Calculated properties

Crystal, Space group, System, Theory, Remark, log10 permeability in atoms/(m·s) at 100 °C, log10 permeability in atoms/(m·s) at 400 °C, log10 permeability in atoms/(m·s) at 800 °C
Al3Ni2, P-3m1, "Ar interstitial migration, along the easiest direction in the (001) plane, Ar gas at 1 bar, solution kept dilute, compounds not allowed to form", r²SCAN+rVV10 + harmonic transition-state theory on rescaled r²SCAN geometries and vibrations, "not checked against measurements; one saddle of the network is mostly a move of host atoms, with an assumed prefactor; reaching this path from the most stable site may cost more", -89.9, -43.0, -21.2
Ta4N3, I4/mmm, "C interstitial migration, C replacing and ejecting N, fastest direction in the (001) plane, under 1 bar CH4 + 1 bar H2, assuming dilute solution and no compound", PBEsol + harmonic transition-state theory on rescaled r²SCAN geometries and vibrations, "not checked against measurements; a lower path may have been missed; beyond the dilute limit, so only a formal value", -37.2, -8.1, 5.6
TaN, P-62m, "He interstitial migration, along the fastest direction [001], He pressure of 1 bar, assuming a dilute solution and no compound formation", RPBE + harmonic transition-state theory on rescaled r²SCAN geometries and vibrations, not checked against measurements, -54.8, -23.4, -8.8